Relaxed structures from a DFT study of iPr-amd adsorbed on Al-terminated Ni2Al3(10-11)

They can include metastable forms and reference structures, such as a clean host or a free molecule. Learned potentials proposed many of the starting structures, and made any amorphous part.

A slab (Al96C8H17N2Ni48), relaxed in rev-vdW-DF2 with the first 80 atoms held:
171
Lattice="14.4624 0 0 -5.5086 13.3723 0 0 0 27.5" pbc="T T F"
Al 3.022 0.398 6
Al 11.372 2.069 6
Al 5.26 3.741 6
Al -0.852 5.412 6
Al 7.498 7.084 6
Al 1.386 8.755 6
Al 9.737 10.427 6
Al 3.625 12.099 6
Al 5.679 1.039 6.108
Al 8.526 1.554 6.054
Al -0.432 2.711 6.108
Al 2.414 3.226 6.054
Al 7.918 4.382 6.108
Al 10.764 4.897 6.054
Al 1.806 6.054 6.108
Al 4.652 6.569 6.054
Al 10.156 7.725 6.108
Al -1.46 8.24 6.054
Al 4.044 9.397 6.108
Al 6.891 9.912 6.054
Al -2.068 11.068 6.108
Al 0.779 11.583 6.054
Al 6.283 12.74 6.108
Al -5.333 13.255 6.054
Ni 1.365 1.507 7.418
Ni 9.716 3.178 7.418
Ni 3.604 4.85 7.418
Ni -2.508 6.521 7.418
Ni 5.842 8.193 7.418
Ni -0.27 9.864 7.418
Ni 8.081 11.536 7.418
Ni 1.969 13.207 7.418
Ni 10.133 0.478 7.528
Ni 4.022 2.149 7.528
Ni 12.372 3.821 7.528
Ni 6.26 5.492 7.528
Ni 0.148 7.164 7.528
Ni 8.498 8.835 7.528
Ni 2.386 10.507 7.528
Ni -3.725 12.178 7.528
Al 5.819 0.945 8.839
Al -0.292 2.617 8.839
Al 8.058 4.288 8.839
Al 1.946 5.96 8.839
Al 10.296 7.631 8.839
Al 4.184 9.303 8.839
Al -1.928 10.974 8.839
Al 6.423 12.646 8.839
Al 2.973 0.43 8.892
Al 8.477 1.587 8.946
Al 11.324 2.102 8.892
Al 2.365 3.258 8.946
Al 5.212 3.773 8.892
Al 10.716 4.929 8.946
Al -0.9 5.445 8.892
Al 4.604 6.601 8.946
Al 7.45 7.116 8.892
Al -1.508 8.273 8.946
Al 1.338 8.788 8.892
Al 6.843 9.944 8.946
Al 9.689 10.459 8.892
Al 0.73 11.616 8.946
Al 3.577 12.131 8.892
Al -5.381 13.287 8.946
Ni 10.275 0.383 10.257
Ni 4.163 2.054 10.257
Ni 12.514 3.726 10.257
Ni 6.402 5.397 10.257
Ni 0.29 7.069 10.257
Ni 8.64 8.74 10.257
Ni 2.529 10.412 10.257
Ni -3.583 12.083 10.257
Ni 12.932 1.025 10.366
Ni 6.82 2.696 10.366
Ni 0.708 4.368 10.366
Ni 9.058 6.04 10.366
Ni 2.946 7.711 10.366
Ni -3.166 9.383 10.366
Ni 5.185 11.054 10.366
Ni -0.927 12.726 10.366
Al 8.6 1.51 11.644
Al 2.5 3.165 11.649
Al 4.724 6.518 11.639
Al -1.398 8.175 11.642
Al -5.249 13.216 11.634
Al 5.787 0.971 11.731
Al 11.262 2.129 11.737
Al -0.344 2.648 11.749
Al 8.048 4.305 11.713
Al 10.864 4.84 11.701
Al 1.933 5.971 11.705
Al 4.142 9.327 11.728
Al 6.97 9.85 11.663
Al 9.639 10.51 11.728
Al -1.955 10.975 11.721
Al 0.862 11.522 11.653
Al 6.402 12.664 11.703
Al 2.944 0.445 11.779
Al 5.178 3.804 11.785
Al -0.932 5.48 11.759
Al 7.399 7.132 11.76
Al 10.247 7.671 11.768
Al 1.295 8.802 11.784
Al 3.541 12.161 11.777
Ni 13.128 0.901 13.201
Ni 7.001 2.58 13.22
Ni 0.882 4.242 13.18
Ni 9.236 5.962 13.216
Ni 3.129 7.585 13.225
Ni 5.347 10.955 13.198
Ni -0.756 12.605 13.189
Ni 1.306 1.541 13.269
Ni 9.642 3.283 13.31
Ni 3.511 4.913 13.293
Ni -2.602 6.524 13.274
Ni 5.755 8.259 13.251
Ni -2.98 9.218 13.271
Ni -0.358 9.91 13.291
Ni 7.975 11.601 13.262
Ni 1.896 13.269 13.28
Al 8.884 1.361 14.39
Al 11.488 2.215 14.385
Al 7.787 4.499 14.435
Al -0.943 5.24 14.438
Al 1.639 6.125 14.435
Al 4.996 6.362 14.4
Al 7.577 7.193 14.439
Al -1.105 7.949 14.374
Al 9.672 10.314 14.375
Al 1.005 11.432 14.447
Al 6.159 12.86 14.446
Al -5.016 13.017 14.406
Al 3.072 0.41 14.499
Al 5.648 1.057 14.506
Al 2.64 3.071 14.45
Al 5.247 3.691 14.499
Al 1.436 8.786 14.502
Al 4.015 9.423 14.502
Al 7.067 9.795 14.491
Al -2.187 11.13 14.454
Al 3.615 12.058 14.498
Al -0.377 2.673 14.561
Al 10.808 4.865 14.733
Al 10.27 7.648 14.706
H 10.38 3.057 16.526
H -3.86 9.457 16.5
N 10.475 7.424 16.638
N 10.502 5.089 16.657
C 10.433 6.259 17.31
H -1.675 8.704 17.253
C 10.614 8.732 17.339
C 10.394 3.779 17.365
H 8.22 3.877 17.473
H 12.544 3.558 17.561
H 8.482 8.897 17.734
C -2.472 8.942 17.977
C 9.065 3.521 18.085
H 8.943 2.435 18.222
C 11.641 3.392 18.169
C 9.433 9.169 18.216
H -2.36 9.999 18.263
H 9.456 10.266 18.312
H 11.591 2.319 18.411
C 10.225 6.279 18.805
H -2.295 8.332 18.874
H 9.152 6.406 19.014
H 11.758 3.939 19.115
H 8.991 3.987 19.075
H 9.447 8.75 19.229
H 10.556 5.359 19.282
H 10.752 7.111 19.275

A slab (Al96C8H17N2Ni48), relaxed in rev-vdW-DF2 with the first 80 atoms held:
171
Lattice="14.4624 0 0 -5.5086 13.3723 0 0 0 27.5" pbc="T T F"
Al 3.022 0.398 6
Al 11.372 2.069 6
Al 5.26 3.741 6
Al -0.852 5.412 6
Al 7.498 7.084 6
Al 1.386 8.755 6
Al 9.737 10.427 6
Al 3.625 12.099 6
Al 5.679 1.039 6.108
Al 8.526 1.554 6.054
Al -0.432 2.711 6.108
Al 2.414 3.226 6.054
Al 7.918 4.382 6.108
Al 10.764 4.897 6.054
Al 1.806 6.054 6.108
Al 4.652 6.569 6.054
Al 10.156 7.725 6.108
Al -1.46 8.24 6.054
Al 4.044 9.397 6.108
Al 6.891 9.912 6.054
Al -2.068 11.068 6.108
Al 0.779 11.583 6.054
Al 6.283 12.74 6.108
Al -5.333 13.255 6.054
Ni 1.365 1.507 7.418
Ni 9.716 3.178 7.418
Ni 3.604 4.85 7.418
Ni -2.508 6.521 7.418
Ni 5.842 8.193 7.418
Ni -0.27 9.864 7.418
Ni 8.081 11.536 7.418
Ni 1.969 13.207 7.418
Ni 10.133 0.478 7.528
Ni 4.022 2.149 7.528
Ni 12.372 3.821 7.528
Ni 6.26 5.492 7.528
Ni 0.148 7.164 7.528
Ni 8.498 8.835 7.528
Ni 2.386 10.507 7.528
Ni -3.725 12.178 7.528
Al 5.819 0.945 8.839
Al -0.292 2.617 8.839
Al 8.058 4.288 8.839
Al 1.946 5.96 8.839
Al 10.296 7.631 8.839
Al 4.184 9.303 8.839
Al -1.928 10.974 8.839
Al 6.423 12.646 8.839
Al 2.973 0.43 8.892
Al 8.477 1.587 8.946
Al 11.324 2.102 8.892
Al 2.365 3.258 8.946
Al 5.212 3.773 8.892
Al 10.716 4.929 8.946
Al -0.9 5.445 8.892
Al 4.604 6.601 8.946
Al 7.45 7.116 8.892
Al -1.508 8.273 8.946
Al 1.338 8.788 8.892
Al 6.843 9.944 8.946
Al 9.689 10.459 8.892
Al 0.73 11.616 8.946
Al 3.577 12.131 8.892
Al -5.381 13.287 8.946
Ni 10.275 0.383 10.257
Ni 4.163 2.054 10.257
Ni 12.514 3.726 10.257
Ni 6.402 5.397 10.257
Ni 0.29 7.069 10.257
Ni 8.64 8.74 10.257
Ni 2.529 10.412 10.257
Ni -3.583 12.083 10.257
Ni 12.932 1.025 10.366
Ni 6.82 2.696 10.366
Ni 0.708 4.368 10.366
Ni 9.058 6.04 10.366
Ni 2.946 7.711 10.366
Ni -3.166 9.383 10.366
Ni 5.185 11.054 10.366
Ni -0.927 12.726 10.366
Al 2.497 3.187 11.633
Al 10.838 4.853 11.644
Al 6.963 9.862 11.638
Al 0.839 11.518 11.64
Al 2.926 0.481 11.731
Al 5.795 0.945 11.717
Al 8.609 1.493 11.653
Al -0.312 2.635 11.703
Al 8.024 4.316 11.733
Al -0.962 5.472 11.739
Al 1.893 5.991 11.75
Al 4.739 6.507 11.651
Al 10.291 7.646 11.709
Al -1.36 8.184 11.702
Al 4.171 9.315 11.706
Al 6.38 12.669 11.728
Al -5.253 13.192 11.664
Al 11.288 2.132 11.776
Al 5.182 3.788 11.779
Al 7.417 7.147 11.784
Al 1.306 8.823 11.759
Al 9.638 10.474 11.763
Al -1.979 11.016 11.771
Al 3.534 12.145 11.785
Ni 13.09 0.928 13.191
Ni 6.991 2.577 13.187
Ni 0.906 4.241 13.203
Ni 9.239 5.924 13.219
Ni 3.117 7.586 13.175
Ni -2.986 9.308 13.22
Ni 5.37 10.927 13.228
Ni 1.26 1.57 13.264
Ni 9.643 3.239 13.278
Ni 3.543 4.884 13.27
Ni -2.584 6.627 13.313
Ni 5.749 8.257 13.293
Ni -0.364 9.867 13.271
Ni 7.995 11.602 13.255
Ni -0.741 12.562 13.264
Ni 1.878 13.253 13.294
Al 2.946 0.267 14.38
Al 5.546 1.111 14.443
Al 8.749 1.404 14.449
Al -0.557 2.829 14.445
Al 2.745 2.977 14.4
Al 11.122 4.702 14.39
Al -0.735 5.556 14.387
Al 10.01 7.853 14.421
Al 1.293 8.581 14.438
Al 3.874 9.469 14.435
Al 7.25 9.696 14.396
Al 9.829 10.553 14.444
Al 1.139 11.287 14.368
Al 11.361 2.028 14.497
Al 5.318 3.765 14.498
Al 7.896 4.395 14.512
Al 4.865 6.423 14.456
Al 7.476 7.023 14.498
Al 3.676 12.131 14.503
Al 6.255 12.766 14.503
Al -5.174 13.15 14.498
Al 1.86 6.016 14.564
Al -1.42 8.207 14.73
Al -1.941 10.991 14.723
H -1.81 6.406 16.537
H -1.209 12.762 16.458
N -1.597 10.768 16.644
N -1.665 8.437 16.657
H 10.456 7.185 17.247
C -1.588 9.606 17.315
C -1.326 12.072 17.316
C -1.833 7.136 17.368
H 0.811 11.663 17.478
H -3.433 12.562 17.498
H 0.289 6.966 17.816
C 11.24 6.945 17.985
C 0.018 12.173 18.049
C -2.514 12.645 18.098
H 0.297 13.235 18.129
H 3.177 0.341 18.294
H 11.114 5.89 18.277
C -0.675 6.704 18.277
H -0.704 5.608 18.383
C -1.44 9.604 18.818
H 11.053 7.56 18.876
H -0.386 9.434 19.083
H 0.006 11.758 19.065
H -2.692 12.157 19.066
H -0.714 7.133 19.286
H -2.027 8.806 19.274
H -1.756 10.548 19.259

A slab (Al96C8H17N2Ni48), relaxed in rev-vdW-DF2 with the first 80 atoms held:
171
Lattice="14.4624 0 0 -5.5086 13.3723 0 0 0 27.5" pbc="T T F"
Al 3.022 0.398 6
Al 11.372 2.069 6
Al 5.26 3.741 6
Al -0.852 5.412 6
Al 7.498 7.084 6
Al 1.386 8.755 6
Al 9.737 10.427 6
Al 3.625 12.099 6
Al 5.679 1.039 6.108
Al 8.526 1.554 6.054
Al -0.432 2.711 6.108
Al 2.414 3.226 6.054
Al 7.918 4.382 6.108
Al 10.764 4.897 6.054
Al 1.806 6.054 6.108
Al 4.652 6.569 6.054
Al 10.156 7.725 6.108
Al -1.46 8.24 6.054
Al 4.044 9.397 6.108
Al 6.891 9.912 6.054
Al -2.068 11.068 6.108
Al 0.779 11.583 6.054
Al 6.283 12.74 6.108
Al -5.333 13.255 6.054
Ni 1.365 1.507 7.418
Ni 9.716 3.178 7.418
Ni 3.604 4.85 7.418
Ni -2.508 6.521 7.418
Ni 5.842 8.193 7.418
Ni -0.27 9.864 7.418
Ni 8.081 11.536 7.418
Ni 1.969 13.207 7.418
Ni 10.133 0.478 7.528
Ni 4.022 2.149 7.528
Ni 12.372 3.821 7.528
Ni 6.26 5.492 7.528
Ni 0.148 7.164 7.528
Ni 8.498 8.835 7.528
Ni 2.386 10.507 7.528
Ni -3.725 12.178 7.528
Al 5.819 0.945 8.839
Al -0.292 2.617 8.839
Al 8.058 4.288 8.839
Al 1.946 5.96 8.839
Al 10.296 7.631 8.839
Al 4.184 9.303 8.839
Al -1.928 10.974 8.839
Al 6.423 12.646 8.839
Al 2.973 0.43 8.892
Al 8.477 1.587 8.946
Al 11.324 2.102 8.892
Al 2.365 3.258 8.946
Al 5.212 3.773 8.892
Al 10.716 4.929 8.946
Al -0.9 5.445 8.892
Al 4.604 6.601 8.946
Al 7.45 7.116 8.892
Al -1.508 8.273 8.946
Al 1.338 8.788 8.892
Al 6.843 9.944 8.946
Al 9.689 10.459 8.892
Al 0.73 11.616 8.946
Al 3.577 12.131 8.892
Al -5.381 13.287 8.946
Ni 10.275 0.383 10.257
Ni 4.163 2.054 10.257
Ni 12.514 3.726 10.257
Ni 6.402 5.397 10.257
Ni 0.29 7.069 10.257
Ni 8.64 8.74 10.257
Ni 2.529 10.412 10.257
Ni -3.583 12.083 10.257
Ni 12.932 1.025 10.366
Ni 6.82 2.696 10.366
Ni 0.708 4.368 10.366
Ni 9.058 6.04 10.366
Ni 2.946 7.711 10.366
Ni -3.166 9.383 10.366
Ni 5.185 11.054 10.366
Ni -0.927 12.726 10.366
Al 2.498 3.2 11.637
Al 10.827 4.835 11.633
Al 6.958 9.87 11.63
Al 0.851 11.533 11.638
Al 5.807 0.949 11.702
Al 8.616 1.495 11.653
Al -0.296 2.635 11.708
Al -0.97 5.471 11.725
Al 4.746 6.497 11.715
Al 7.399 7.169 11.733
Al 10.275 7.638 11.697
Al -1.369 8.19 11.668
Al 4.178 9.294 11.698
Al -1.965 11.007 11.733
Al 6.377 12.669 11.74
Al -5.242 13.199 11.655
Al 2.944 0.465 11.786
Al 11.3 2.125 11.775
Al 5.167 3.791 11.765
Al 8.005 4.329 11.755
Al 1.89 5.995 11.778
Al 1.311 8.828 11.771
Al 9.65 10.479 11.779
Al 3.534 12.147 11.785
Ni 13.105 0.913 13.177
Ni 6.995 2.588 13.166
Ni 9.244 5.9 13.218
Ni 3.085 7.569 13.245
Ni -3.019 9.275 13.186
Ni 5.37 10.924 13.229
Ni -0.732 12.6 13.236
Ni 1.292 1.579 13.292
Ni 9.666 3.214 13.259
Ni 0.929 4.256 13.259
Ni 3.577 4.955 13.293
Ni -2.619 6.597 13.266
Ni 5.7 8.223 13.32
Ni -0.361 9.911 13.256
Ni 8.006 11.582 13.271
Ni 1.872 13.27 13.294
Al 2.858 2.999 14.349
Al 7.277 9.612 14.332
Al 5.531 1.192 14.423
Al -0.569 2.814 14.419
Al 5.415 3.949 14.441
Al 11.127 4.673 14.397
Al -0.764 5.544 14.366
Al 7.353 6.865 14.367
Al 9.95 7.822 14.423
Al 3.819 9.518 14.381
Al 1.147 11.311 14.385
Al 3.003 0.327 14.501
Al 8.717 1.429 14.465
Al 11.359 1.984 14.493
Al -1.329 8.141 14.51
Al 1.281 8.591 14.454
Al 9.797 10.484 14.503
Al -2.08 11.075 14.514
Al 3.694 12.175 14.494
Al 6.288 12.741 14.525
Al -5.125 13.125 14.456
Al 8.005 4.313 14.582
Al 1.914 5.944 14.73
Al 4.668 6.599 14.834
H 0.354 4.784 16.426
H 5.893 9.019 16.459
N 2.202 5.61 16.646
N 4.285 6.683 16.781
H 7.183 6.793 16.951
H 2.038 2.961 17.095
C 1.049 4.907 17.279
H 4.375 9.347 17.339
C 3.262 6.013 17.357
C 5.36 8.859 17.408
H 0.358 2.898 17.671
C 1.302 3.464 17.743
C 5.217 7.372 17.729
C 6.574 6.681 17.863
H 0.082 6.759 17.863
H 6.464 5.602 18.048
H 5.937 9.357 18.203
C 0.264 5.758 18.281
H -0.714 5.284 18.461
H 7.142 7.129 18.692
H 4.753 7.351 18.72
H 1.65 3.372 18.782
C 3.336 5.691 18.838
H 2.673 4.869 19.094
H 4.355 5.398 19.12
H 0.764 5.868 19.252
H 3.045 6.554 19.456

A slab (Al96C8H17N2Ni48), relaxed in rev-vdW-DF2 with the first 80 atoms held:
171
Lattice="14.4624 0 0 -5.5086 13.3723 0 0 0 27.5" pbc="T T F"
Al 3.022 0.398 6
Al 11.372 2.069 6
Al 5.26 3.741 6
Al -0.852 5.412 6
Al 7.498 7.084 6
Al 1.386 8.755 6
Al 9.737 10.427 6
Al 3.625 12.099 6
Al 5.679 1.039 6.108
Al 8.526 1.554 6.054
Al -0.432 2.711 6.108
Al 2.414 3.226 6.054
Al 7.918 4.382 6.108
Al 10.764 4.897 6.054
Al 1.806 6.054 6.108
Al 4.652 6.569 6.054
Al 10.156 7.725 6.108
Al -1.46 8.24 6.054
Al 4.044 9.397 6.108
Al 6.891 9.912 6.054
Al -2.068 11.068 6.108
Al 0.779 11.583 6.054
Al 6.283 12.74 6.108
Al -5.333 13.255 6.054
Ni 1.365 1.507 7.418
Ni 9.716 3.178 7.418
Ni 3.604 4.85 7.418
Ni -2.508 6.521 7.418
Ni 5.842 8.193 7.418
Ni -0.27 9.864 7.418
Ni 8.081 11.536 7.418
Ni 1.969 13.207 7.418
Ni 10.133 0.478 7.528
Ni 4.022 2.149 7.528
Ni 12.372 3.821 7.528
Ni 6.26 5.492 7.528
Ni 0.148 7.164 7.528
Ni 8.498 8.835 7.528
Ni 2.386 10.507 7.528
Ni -3.725 12.178 7.528
Al 5.819 0.945 8.839
Al -0.292 2.617 8.839
Al 8.058 4.288 8.839
Al 1.946 5.96 8.839
Al 10.296 7.631 8.839
Al 4.184 9.303 8.839
Al -1.928 10.974 8.839
Al 6.423 12.646 8.839
Al 2.973 0.43 8.892
Al 8.477 1.587 8.946
Al 11.324 2.102 8.892
Al 2.365 3.258 8.946
Al 5.212 3.773 8.892
Al 10.716 4.929 8.946
Al -0.9 5.445 8.892
Al 4.604 6.601 8.946
Al 7.45 7.116 8.892
Al -1.508 8.273 8.946
Al 1.338 8.788 8.892
Al 6.843 9.944 8.946
Al 9.689 10.459 8.892
Al 0.73 11.616 8.946
Al 3.577 12.131 8.892
Al -5.381 13.287 8.946
Ni 10.275 0.383 10.257
Ni 4.163 2.054 10.257
Ni 12.514 3.726 10.257
Ni 6.402 5.397 10.257
Ni 0.29 7.069 10.257
Ni 8.64 8.74 10.257
Ni 2.529 10.412 10.257
Ni -3.583 12.083 10.257
Ni 12.932 1.025 10.366
Ni 6.82 2.696 10.366
Ni 0.708 4.368 10.366
Ni 9.058 6.04 10.366
Ni 2.946 7.711 10.366
Ni -3.166 9.383 10.366
Ni 5.185 11.054 10.366
Ni -0.927 12.726 10.366
Al 8.612 1.506 11.647
Al 10.843 4.849 11.644
Al 4.738 6.51 11.644
Al 6.975 9.864 11.645
Al 0.869 11.521 11.628
Al 5.809 0.96 11.694
Al -0.297 2.622 11.703
Al 2.491 3.152 11.658
Al 8.031 4.311 11.717
Al 1.925 5.972 11.723
Al 10.275 7.652 11.717
Al -1.373 8.188 11.656
Al 4.161 9.313 11.715
Al -1.973 11.003 11.735
Al 6.398 12.657 11.699
Al -5.24 13.187 11.7
Al 2.935 0.447 11.803
Al 11.277 2.14 11.769
Al 5.175 3.792 11.786
Al -0.94 5.468 11.77
Al 7.419 7.144 11.787
Al 1.317 8.799 11.77
Al 9.643 10.485 11.786
Al 3.541 12.159 11.768
Ni -0.748 12.598 13.147
Ni 13.049 0.943 13.169
Ni 6.983 2.579 13.203
Ni 0.888 4.256 13.196
Ni 9.243 5.937 13.22
Ni 3.145 7.573 13.208
Ni -2.988 9.31 13.229
Ni -0.297 9.886 13.248
Ni 5.338 10.93 13.177
Ni 1.253 1.498 13.324
Ni 9.615 3.25 13.279
Ni 3.518 4.87 13.299
Ni -2.59 6.582 13.267
Ni 5.775 8.26 13.294
Ni 7.996 11.629 13.252
Ni 1.896 13.274 13.252
Al 5.562 1.059 14.426
Al 8.762 1.391 14.438
Al -0.534 2.798 14.43
Al 2.658 2.976 14.443
Al 11.055 4.714 14.42
Al 4.959 6.362 14.414
Al 7.18 9.791 14.424
Al 1.059 11.412 14.397
Al 11.351 2.051 14.484
Al 5.26 3.696 14.512
Al 7.816 4.456 14.464
Al -0.815 5.443 14.476
Al 1.772 6.075 14.494
Al 7.543 7.118 14.509
Al 10.1 7.823 14.471
Al -1.234 8.089 14.459
Al 1.413 8.711 14.487
Al 3.978 9.442 14.474
Al 9.78 10.555 14.511
Al -1.924 11.004 14.525
Al 3.636 12.096 14.474
Al 6.199 12.76 14.452
Al 2.963 0.26 14.553
Al -5.414 13.27 14.701
N -2.597 12.122 15.959
C -4.051 11.666 16.25
N -4.957 12.783 16.417
H -0.755 12.861 16.52
H 13.661 1.725 17.057
H -0.812 10.39 17.114
C -1.618 12.429 17.07
H -3.403 9.794 17.162
H 6.845 12.936 17.266
H 9.346 10.178 17.412
C -4.108 10.617 17.361
H 3.05 1.023 17.488
H 0.886 1.816 17.631
C 8.962 13.187 17.716
C -0.089 1.339 17.809
C -1.059 11.209 17.811
H 7.613 11.467 17.918
C 3.42 0.141 18.034
C 7.585 12.563 17.997
H -0.125 11.496 18.32
H -3.874 11.022 18.36
H -4.818 12.85 18.515
H -1.745 10.816 18.572
H 4.264 0.463 18.663
H -2.886 13.157 18.7
H -0.461 1.654 18.796
H 7.224 12.83 19.004
